DFT results

Calculations on the reaction CBr4(g) → CBr3* + Br* (dissociative adsorption; CBr3 goes to the P atom and Br to the In atom) at two bonded surface atoms (bare In and bare P) on clean InP(111)A-2×2 (1.80 nm² cell) with r2SCAN+rVV10 yield a formed C-P bond length in the final state (FS) of 1.90 Å and a formed Br-In bond length in the final state (FS) of 2.57 Å. Calculations on a shorted capacitor of tetragonal (P4mm) PbZr0.5Ti0.5O3 (001) between Au(001) electrodes (16 cation planes thick, ending in (Zr,Ti)O2 below and PbO above, ordered alloy, fcc Au strained to fit the film, abrupt single-domain model, polarized toward the top interface, at the interface that the polarization points away from) with r2SCAN+rVV10 (remark: not checked against measurements) yield a density of atomic contacts across the interface between film-side O and electrode-side Au of 12.6 per nm², a minimum O(film)–Au(electrode) interatomic distance d_min of 2.23 Å, an average O(film)–Au(electrode) contact distance of 2.24 Å, a density of atomic contacts across the interface between film-side Zr and electrode-side Au of 12.6 per nm², a minimum Zr(film)–Au(electrode) interatomic distance d_min of 3.16 Å and an average Zr(film)–Au(electrode) contact distance of 3.19 Å.